Simulation summary

| crystal | system | functional | remark | result |
|---|---|---|---|---|
| OH-terminated α-cristobalite SiO₂(101) with 4.9 OH nm⁻² as single silanols | reaction La-O-H* + ZnEt2 → La-O-ZnEt* + C2H6 (next cycle's ligand exchange; following O-H* + LaCp3 → O-La(C5H5)2* + CpH and then O-La(C5H5)2* + H2O → O-La(C5H5)(OH)* + CpH and then O-La(C5H5)(OH)* + H2O → O-La(OH)2* + CpH; the grafted La is bonded to two O and two OH of the surface), 1.63 nm² cell | r2SCAN+rVV10 | the starting surface has a lower form | ΔZPE‡ relative to the separated reactants -0.06 eV; change in zero-point energy from isolated reactants to isolated products 0.06 eV |
| NH₂/NH-terminated β-Si₃N₄(101̄0) (4.5 NH₂/nm², 4.5 NH/nm²) | etch step (*N)3Si(NH2) + HF(g) + H2O(g) → (*N)3SiF + H2O(g) + NH3(g) (HF replacing NH2, with H2O as the proton's relay), 1.32 nm² cell | r2SCAN+rVV10 | - | ZPE correction to ETS (referenced to the separated reactants) 0.18 eV; zero-point contribution to ΔE_rxn from separated reactants to separated products 0.03 eV |
| clean rutile TiO₂(110) surface | ligand transfer O* + PCl3 → O-PCl2* + Cl*, which hands Cl to a top Ti atom (originally bonded to 5 O), 1.15 nm² cell | r2SCAN+rVV10 | its electronic state is in doubt; other bonds change too; sensitive to the slab's thickness; the saddle covers only a later part of the step | ZPE(TS) − ZPE(separated reactants) 0.08 eV |
| SiO₂ glass with six Si atoms per OH group (represented by Si₃₆O₇₅H₆) | reaction Si-O + CH3OH → Si-OCH3 + H-O of one molecule with one Si-O bond, at one 1.63 Å bond picked for a low transition state, with the attacked Si bonded to 4 O, and the leaving O to 2 Si at an angle of 136° to the bond | r2SCAN+rVV10 | the glass is a bond-switching model | ZPE correction to the TS energy (relative to the gas-phase molecule and the empty glass) -0.03 eV; ZPE(products) − ZPE(free reactant molecule) − ZPE(empty glass) 0.05 eV |
| InF₃(011̄2) | ligand transfer F* + Ga(CH3)3 → CH3* + GaF(CH3)2, which hands CH3 to a top In atom (originally bonded to 6 F), 1.17 nm² cell | r2SCAN+rVV10 | the saddle may be that of another motion | ZPE(TS) − ZPE(separated reactants) 0.00 eV |
| Ge(111) whose top-layer Ge atoms each carry one H | etch step I(g) → I (on the site's own Ge), with none of the surface's bonds parted (the first reaction of I• near the Ge-Ge back bond of (*Ge)3GeI), 1.25 nm² cell | r2SCAN+rVV10 | its electronic state is in doubt; the saddle may be that of another motion; without the halogen atom's spin-orbit coupling | ZPE(TS) − ZPE(separated reactants) 0.00 eV |
| adsorbate-free GaN(101̄0) | reaction NH3(g) → NH2* + H* (dissociative adsorption; NH2 goes to the B atom and H to the N atom) at two bonded surface atoms (bare B and bare N), 1.32 nm² cell | r2SCAN+rVV10 | - | zero-point correction to ETS, with the separated reactants as the zero of energy -0.02 eV; ΔE_ZPE of the product state, referenced to the separated reactants 0.12 eV |